Calculated properties

When H trapped at a vacancy of Al in TiAl3 [I4/mmm] (the lowest of the inequivalent Al sites, H next to 2 Ti and 2 Al) is calculated with r²SCAN, the energy quantum of the softest of the three localised hydrogen vibrations with the host held fixed is 49 meV, the second-lowest of the three local vibrational mode energies of H (host atoms fixed) is 94 meV and the highest H vibrational frequency ħω in the rigid-lattice approximation is 133 meV.
We ran r²SCAN on the V_Mo–H complex in hexagonal MoC (molybdenum carbide) [P6̄m2, #187] (H coordinated by 1 C) and found that its energy quantum of the softest of the three localised hydrogen vibrations with the host held fixed is 78 meV, its second-lowest of the three local vibrational mode energies of H (host atoms fixed) is 136 meV and its highest H vibrational frequency ħω in the rigid-lattice approximation is 290 meV.
When H trapped at a vacancy of Cu in CuAl2 [I4/mcm] (H next to 2 Al) is calculated with r²SCAN, the energy quantum of the softest of the three localised hydrogen vibrations with the host held fixed is 61 meV, the second-lowest of the three local vibrational mode energies of H (host atoms fixed) is 83 meV and the highest H vibrational frequency ħω in the rigid-lattice approximation is 235 meV.
When the V_Ti–H complex in cubic TiC (titanium carbide) [Fm3̄m, #225] (5 Ti neighboring H, with off-lattice displacement of host C) is calculated with r²SCAN, the energy quantum of the softest of the three localised hydrogen vibrations with the host held fixed is 90 meV, the second-lowest of the three local vibrational mode energies of H (host atoms fixed) is 92 meV and the highest H vibrational frequency ħω in the rigid-lattice approximation is 149 meV.
We ran r²SCAN on H interstitial migration in hexagonal NbN (niobium nitride) [P6̄m2, #187] (highest-energy transition state of 3D migration, H neighboring 1 N, host N off-site) and found that its energy ħω of the lower of the two H modes transverse to the diffusion path (frozen lattice) is 226 meV and its vibrational quantum of H for the higher of two modes orthogonal to the reaction coordinate (rigid host) is 365 meV.